Simulation summary

At the r²SCAN on HSE06 geometries level, Li on Ga's site next to Si on Ga's site in wurtzite GaN (P63mc) (charge +1, spin 1, about C1 symmetry, nucleus: Ga with 4 N at 1.93 to 1.98 Å, 1.94 Å from the atom with the most spin) (remark: the isotropic part lacks core polarization; in a test radical the isotropic part was over 25% off the all-electron value) shows an isotropic ⁶⁹Ga hyperfine coupling a of -56.1 MHz and an axial ⁶⁹Ga hyperfine coupling b (A∥ = a + 2b) of 0.96 MHz.